Simulation summary

compound & symmetry & case & theory & remark & result \\
\hline
Cu2ZnHfS4 & I-42m & - & HSE06 & - & lowest zone-center optical phonon frequency (negative if imaginary) 67.42 cm^-1 \\
RuCu2Al & F-43m & - & HSEsol & - & lowest zone-center optical phonon frequency (negative if imaginary) 181.0 cm^-1 \\
C15 TaCr$_2$ & - & +1.5% isotropic strain within the (111) plane & r2SCAN & without LO-TO splitting & ω$_{max}$(Γ) 405 cm^-1 \\
ScSbFe$_2$O$_6$ & No. 146 & constrained to the ScSbNi$_2$O$_6$ lattice & PET-OMat-S (machine-learned potential) & - & lowest zone-center optical phonon frequency (negative if imaginary) 146.2 cm^-1 \\